First-principles data

When a shorted FeCAP made of (001)-oriented Pca21 Hf0.5Zr0.5O2 and (100)-oriented, oxygen-terminated RuO2 electrodes (8 cation planes thick, ordered alloy, rutile RuO2 strained to fit the film, abrupt single-domain model, polarization counted from cubic fluorite, with 1/2 O added for each outermost cation at its top interface, polarized toward the top interface) is calculated with LDA on r2SCAN+rVV10 geometries (remark: not checked against measurements; sensitive to spin in the reference capacitor; the reference film became distorted at an interface), the shift of the top interface's electron barrier from the stoichiometric interface's is 1.79 eV.